Calculated properties

amorphous Al2O3/amorphous InGa3Zn2O8 heterostructure, Ga atom (bonded to 5 O at 1.85 to 2.29 Å; bonded to the added O; 1.4 Å into the amorphous InGa3Zn2O8 from the interface) at interstitial O (charge -2; 0.8 Å into the amorphous InGa3Zn2O8 from the interface) in a stack by HSE06 ΔSCF (remark: atoms' shifts narrowly missed their lab check; one small model of the interface; includes a wider rearrangement of the stack; atoms move off their sites) => ΔBE (Ga 2p, same atom, with defect minus without) -0.83 eV